According to HSE06, a (001) slab of FeAl (iron monoaluminide) (space group No. 74) (d_slab = 4.1 Å) (remark: doubtful: the cells may be in different spin or electronic states, so their differences needn't come from the stated change) has a vacuum work function of 4.19 eV.

At the HSEsol level, a (010) slab of Ca3Ni2Ga3 (space group No. 12) (d_slab = 10.2 Å) shows a vacuum work function of 3.54 eV.

According to rVV10, an isolated sheet of TaMoS2Se2 (space group No. 10) (2-layer slab) has a vacuum work function of 5.56 eV.

According to r2SCAN+SOC, a (0001) slab of Pt3Te8 (space group No. 148) (d_slab = 10.8 Å) has a vacuum work function of 4.75 eV.

According to PBEsol, a (010) slab of Sr3Mg2Au3Sn (space group No. 38) (d_slab = 20.2 Å) has a vacuum work function of 2.82 eV.

At the r²SCAN level, a (001) slab of Pd3AuSn (space group No. 15) (d_slab = 9.2 Å) shows a vacuum work function of 4.91 eV.

According to HSE06, a (001) slab of V4CuTe8 (space group No. 216) (d_slab = 10.7 Å) has a vacuum work function of 5.24 eV.

At the vdW-DF-cx level, the (110) surface of LaPt (space group Fm-3m) (16.8 Å film) shows a vacuum work function of 3.31 eV.